Calculated properties

## InGaZnO4 quenched into the amorphous state at 3 K ps⁻¹, In atom (neighbours O at 2.05, 2.14, 2.29 and 2.41 Å; nearest metal Ga at 3.03 Å; 2.38 Å from the defect) with the most spin in its sphere at an O vacancy holding one H (charge 0; as H on metal; the missing O was bonded to 2 In, 1 Ga and 1 Zn; nearest metals In at 1.6 Å, Ga at 2.3 Å, Zn at 2.3 Å, In at 2.4 Å and Ga at 3.4 Å)
LAK on r²SCAN geometries results
remark: a learned potential made the glass; it may ionize in a larger cell; this form is never the stable one in HSE06
net s spin on the atom (in its PAW sphere): 0.237 electrons
net p spin on the atom (in its PAW sphere): 0.115 electrons
net d spin on the atom (in its PAW sphere): -0.011 electrons